LT-TiPtGe, ruthenium at the titanium position ($\mathrm{Ru_{Ti}}$), 1 in 8; r2SCAN+rVV10; substitution energy E$_{sub}$ 4.32 eV
orthorhombic NbW$_{3}$S$_{6}$Se$_{2}$ (space group Imm2), arsenic at the selenium position ($\mathrm{As_{Se}}$), 1 in 4; PET-MAD-S 1.6 (machine-learned potential) (remark: doubtful: it includes the strain energy of another functional's geometry); substitution energy E$_{sub}$ 1.21 eV
chalcopyrite copper thiogallate (space group I$\bar{4}$2d), phosphorus at the gallium position ($\mathrm{P_{Ga}}$), 1 in 8; PET-OMat-S (machine-learned potential); substitution energy E$_{sub}$ 2.90 eV
monoclinic MgLaNi$_{2}$As$_{2}$ (space group C2/m), indium at the magnesium position ($\mathrm{In_{Mg}}$), 1 in 4; PBEsol; substitution energy E$_{sub}$ 1.29 eV
Hf3Zr2S8Te2 (space group P-3m1), Cl substituting for S (site 1 of 4), 1 in 32; rVV10; substitution energy E$_{sub}$ -0.09 eV
zinc-blende gallium monoarsenide, indium at the gallium position ($\mathrm{In_{Ga}}$), 1 in 27; HSE06 (remark: doubtful: it includes the strain energy of another functional's geometry); substitution energy E$_{sub}$ 0.39 eV
TiSi2 (space group P3212), Nb substituting for Ti, 1 in 9; SCAN+rVV10 (remark: doubtful: it includes the strain energy of another functional's geometry); substitution energy E$_{sub}$ -0.12 eV
orthorhombic ordered Cd$_{0.25}$Hg$_{0.75}$S$_{0.25}$Te$_{0.75}$ (space group Amm2), chlorine at the sulfur position ($\mathrm{Cl_{S}}$), 1 in 4; LDA; substitution energy E$_{sub}$ -0.06 eV
orthorhombic Y$_{2}$Pt$_{4}$NiGa$_{3}$ (space group C222), silicon at the gallium position ($\mathrm{Si_{Ga}}$) (8-fold site), 1 in 9; r2SCAN+SOC (remark: doubtful: it includes the strain energy of another functional's geometry); substitution energy E$_{sub}$ -0.16 eV
cubic barium silicide (space group P4$_{3}$32), rhenium at the silicon position ($\mathrm{Re_{Si}}$), 1 in 16; r2SCAN; substitution energy E$_{sub}$ 1.80 eV
rhombohedral Ag$_{5}$Cu$_{4}$ (space group R3), cadmium at the silver position ($\mathrm{Cd_{Ag}}$) (site 1 of 3), 1 in 20; SevenNet-l3i5 (machine-learned potential); substitution energy E$_{sub}$ -0.12 eV
orthorhombic magnesium carbodiimide (space group Pnma), sulfur at the nitrogen position ($\mathrm{S_{N}}$) (site 2 of 2), 1 in 16; PBEsol; substitution energy E$_{sub}$ 3.26 eV
tetragonal cobalt monotelluride (space group P4/nmm), bromine at the tellurium position ($\mathrm{Br_{Te}}$), 1 in 16; PET-OMat-S (machine-learned potential) (remark: doubtful: it includes the strain energy of another functional's geometry); substitution energy E$_{sub}$ 0.62 eV
rhombohedral Co$_{3}$Sn$_{2}$Se$_{2}$ (space group R$\bar{3}$m), tellurium at the selenium position ($\mathrm{Te_{Se}}$), 1 in 8; r2SCAN (remark: doubtful: it includes the strain energy of another functional's geometry); substitution energy E$_{sub}$ 0.95 eV
Ca2PtAu (space group Fm-3m), Zr substituting for Ca, 1 in 16; r2SCAN; substitution energy E$_{sub}$ 0.08 eV
B3 magnesium selenide, platinum at the magnesium position ($\mathrm{Pt_{Mg}}$), 1 in 27; rev-vdW-DF2 (remark: doubtful: it includes the strain energy of another functional's geometry); substitution energy E$_{sub}$ 4.45 eV